Calculations on a single pseudomorphic atomic layer of Rh on Ir(111) with r2SCAN+rVV10 (remark: the added element's arrangement is assumed) yield an electron work function of 5.22 eV.
Calculations on the reaction Ti(NMe2)4 → C8H23N4Ti* + H* (by C-H scission; Ti(NMe2)4 = tetrakis(dimethylamido)titanium) at a full inhibitor layer of aniline (bound by aniline → C6H6N* + ½ H2; 1.9 per nm²) on clean Ru(0001) surface (1.57 nm² cell, gas at 10 Pa) with transition-state theory on rev-vdW-DF2//r2SCAN+rVV10 (remark: not checked against measurements; assumes that the H is carried off; with estimated vibrations) yield a log10 of the net rate per site in s⁻¹ at 150 °C, ignoring competing reactions of -4.3, a log10 of the net rate per site in s⁻¹ at 250 °C, ignoring competing reactions of -4.8 and a log10 of the net rate per site in s⁻¹ at 350 °C, ignoring competing reactions of -5.1.
With ωB97M-V/SMD//B3LYP-D4, we obtain for the aqueous-phase reaction between H2O and In(OH)2(SbH2)(H2O) forming In(OH)3(H2O) and SbH3 (undissociated molecules at 1 mol/L in pure water, no explicit solvent) (remark: checked against only a few measurements) a ΔG at 25 °C of 53.5 kJ/mol and a change in electronic energy on reaction of 76.3 kJ/mol.
With PBEsol + Boltzmann transport with a constant relaxation time, we obtain for Zr5AlSn3 (P63/mcm) (r2SCAN structure) (remark: the same calculation in r2SCAN missed its lab check on Hall coefficients for a constant mean free path; so anisotropic that a polycrystal's value can lie far from the mean) a weak-field ordinary Hall coefficient at 295 K with the magnetic field along the a axis of -1.51 ×10⁻¹⁰ m³/C, a 295 K low-field ordinary Hall coefficient (B along c, electrons negative, holes positive) of 12.8 ×10⁻¹⁰ m³/C and a direction-averaged ordinary low-field Hall coefficient RH at 295 K (negative for electrons) of 3.26 ×10⁻¹⁰ m³/C.